Calculated properties

tetragonal ZrBa4Li3Si4 (space group P-42m) | r²SCAN+rVV10 | G 19 GPa | modulus of elasticity in tension 48 GPa
rhombohedral In2CaAs2 (space group R-3m) | r2SCAN meta-GGA | G 34 GPa | modulus of elasticity in tension 83 GPa